Calculated properties

| Crystal | Space group | Case | Functional | Calculated band-gap energy [eV] |
|---|---|---|---|---|
| (001)-oriented Ti6CrGa5 surface | Immm | thickness t = 18.0 Å | r2SCAN meta-GGA | 0.0 |
| hafnium tritelluride (HfTe3) | P-1 | - | HSE06+D3(BJ) | 0.0 |
| CoAgAl2 | I-4m2 | - | r²SCAN+rVV10 | 0.0 |
| WOF3 | Cmcm | - | MS-PBEl | 0.0 |
| K3BiO4 | P-1 | - | DFT-LDA | 1.3 |
| (10-10)-oriented Ti3MoAl2 surface | P-3m1 | thickness t = 7.7 Å | HSE06 hybrid DFT | 0.0 |
| BaCaC2O6 | P21/m | (010) surface, 7.8 Å film | HSE06 hybrid DFT | 5.4 |
| NiIrCu12 | P-1 | - | HSE06 hybrid DFT | 0.0 |
| SrCaAu2Ga2 | P-3m1 | (11-20) surface, 4.6 Å film | HISS | 0.0 |
| (100)-oriented Nb2Fe surface | I4/mcm | thickness t = 6.0 Å | HSE06 hybrid DFT | 0.0 |
| GeAsSe | C2/m | 2D sheet, 2L | HSE06+D3 | 1.3 |
| In4AlGaP4Sb2 | Cm | - | r2SCAN meta-GGA | 0.9 |